| formula | system | method | remark | Hf(film)–N(electrode) contacts per unit interface area [per nm²] | minimum Hf(film)–N(electrode) interatomic distance d_min [Å] | avg. contact length, film Hf to electrode N [Å] | Zr(film)–Ta(electrode) contacts per unit interface area [per nm²] | minimum Zr(film)–Ta(electrode) interatomic distance d_min [Å] | avg. contact length, film Zr to electrode Ta [Å] |
|---|---|---|---|---|---|---|---|---|---|
| a shorted capacitor of polar (Pca21) Hf0.5Zr0.5O2 (001) between Ta-ended TaN(111) electrodes | 8 cation planes thick, ordered alloy, rock-salt TaN strained to fit the film, abrupt single-domain model, polarization counted from cubic fluorite, with 1/2 H added for each outermost cation at its top interface, polarized toward the top interface, at the interface that the polarization points toward | r²SCAN+rVV10 | not checked against measurements; an electrode reconstructed | 1.3 | 2.09 | 2.09 | 13.9 | 2.90 | 3.40 |